Calculated properties

Crystal, Space group, System, Functional, Remark, Result
hexagonal Nb4Zn3, P6/mmm, -, r²SCAN+rVV10, -, density of states within about 0.2 eV of the Fermi level 0.472 states/eV per atom
monoclinic MoCo2NiSi5, Cm, -, r2SCAN, -, density of states within about 0.2 eV of the Fermi level 0.089 states/eV per atom
monoclinic NiPd2Sn4, Cm, -1.5% (010) biaxial strain, LDA, -, density of states within about 0.2 eV of the Fermi level 0.400 states/eV per atom
tetragonal BaMg2AgSi, I4mm, -, LDA, -, density of states within about 0.2 eV of the Fermi level 0.428 states/eV per atom
tetragonal RhPt2Cu4Ni, I4/mmm, -0.5% (001) biaxial strain, PBEsol, -, "density of states within about 0.2 eV of the Fermi level 1.396 states/eV per atom; energy relative to the unstrained cell 0.365 meV/atom; mean in-plane stress, positive in tension -0.876 GPa"
WTe2, Cmce, on the lattice of MnTe2, r²SCAN+rVV10, -, density of states within about 0.2 eV of the Fermi level 0.404 states/eV per atom
orthorhombic MgPd3, Pmmn, P = 3 GPa, WC, -, density of states within about 0.2 eV of the Fermi level 0.696 states/eV per atom
orthorhombic Mo2Ru3IrCo2, Pmm2, -, r2SCAN, -, density of states within about 0.2 eV of the Fermi level 0.722 states/eV per atom
tetragonal WIr3Ni4, I4/mmm, lattice parameters set to WCo3Ni4 values, PBEsol, -, density of states within about 0.2 eV of the Fermi level 0.861 states/eV per atom
orthorhombic MoRu2Al6, Fmmm, "(001) plane strained biaxially by +1%, remaining dimensions unchanged", PBEsol, -, "density of states within about 0.2 eV of the Fermi level 0.713 states/eV per atom; energy relative to the unstrained cell 3.206 meV/atom; mean in-plane stress, positive in tension 3.548 GPa"
tetragonal Ru2AgNiAl4, P4mm, -, HISS+SOC, -, density of states within about 0.2 eV of the Fermi level 0.260 states/eV per atom
tetragonal Sr2Ag2PtO2Se2, I4/mmm, -, PBEsol+U, -, density of states within about 0.2 eV of the Fermi level 0.421 states/eV per atom
AlB2-type tungsten diboride, P6/mmm, -, optB88-vdW, -, density of states within about 0.2 eV of the Fermi level 0.499 states/eV per atom; mean Fermi velocity 6.883 10⁵ m/s; shear modulus (Hill average) 148.2 GPa; Young's modulus (Hill average) 384.3 GPa; elastic constant C11 609.7 GPa; elastic constant C12 150.7 GPa
tetragonal Sr2Zn3Al5, P-4m2, -, BEEF-vdW, doubtful, density of states within about 0.2 eV of the Fermi level 0.357 states/eV per atom
Ca6Pt2Au, P-31m, -, PBEsol+SOC, -, density of states within about 0.2 eV of the Fermi level 0.561 states/eV per atom
anti-rutile dititanium nitride, -, -1.2% (110) biaxial strain, r²SCAN+rVV10, -, density of states within about 0.2 eV of the Fermi level 0.443 states/eV per atom
hexagonal HoCo3Cu2, P6/mmm, -, r2SCAN, -, density of states within about 0.2 eV of the Fermi level 0.720 states/eV per atom; spin polarisation near the Fermi level -49.81 %; largest spin moment on one atom 3.798 μB
TiAg2Al, P4/mmm, -, PBEsol, -, density of states within about 0.2 eV of the Fermi level 0.625 states/eV per atom; mean Fermi velocity 5.051 10⁵ m/s; largest spin moment on one atom 0.739 μB
SnCd4SeTe4, I4/mmm, on the lattice of SnGe4SeTe4, r2SCAN, -, density of states within about 0.2 eV of the Fermi level 0.204 states/eV per atom
FeRh2Ga3, P4/mmm, -, optB86b-vdW, -, density of states within about 0.2 eV of the Fermi level 0.434 states/eV per atom
V2PdSi2, P4/mbm, -, rev-vdW-DF2, -, density of states within about 0.2 eV of the Fermi level 0.860 states/eV per atom
alpha-Ta2C, P-3m1, -, WC, -, density of states within about 0.2 eV of the Fermi level 0.241 states/eV per atom; mean Fermi velocity 4.431 10⁵ m/s
monoclinic PtV2S6, C2/m, -, HSE06+D3(BJ), -, density of states within about 0.2 eV of the Fermi level 0.131 states/eV per atom
molybdenum, -, -, SG4, -, density of states within about 0.2 eV of the Fermi level 0.608 states/eV per atom; mean Fermi velocity 8.016 10⁵ m/s
monoclinic Hf4Pt3Pd, Pm, -, r²SCAN+rVV10, -, density of states within about 0.2 eV of the Fermi level 0.452 states/eV per atom
beta-dichromium nitride, -, -, r2SCAN, -, density of states within about 0.2 eV of the Fermi level 0.980 states/eV per atom
CoPtPd2Si5, P3m1, +3% uniaxial strain along [0001], rev-vdW-DF2, -, density of states within about 0.2 eV of the Fermi level 0.364 states/eV per atom
tetragonal Cs2YInI6, P4/mmm, -, HSE06, -, density of states within about 0.2 eV of the Fermi level 0.059 states/eV per atom
monoclinic Cd3Sn2Se2Te3, C2/m, -, r²SCAN-L, -, density of states within about 0.2 eV of the Fermi level 0.077 states/eV per atom
trigonal Ir3Si2, P-3m1, -1% (0001) biaxial strain, HSE12s, -, density of states within about 0.2 eV of the Fermi level 0.172 states/eV per atom
orthorhombic W2MoGe2Si4, Fmm2, +1.5% shear deformation between [001] and [100], PBEsol, -, density of states within about 0.2 eV of the Fermi level 0.119 states/eV per atom; energy relative to the unstrained cell 1.363 meV/atom; shear stress 2.087 GPa
tetragonal Ni3Cu, I4/mmm, -, HSE12s, "doubtful: the run may have ended in a false, metastable or unconverged electronic or spin state", density of states within about 0.2 eV of the Fermi level 0.277 states/eV per atom; spin polarisation near the Fermi level -20.54 %; largest spin moment on one atom 1.039 μB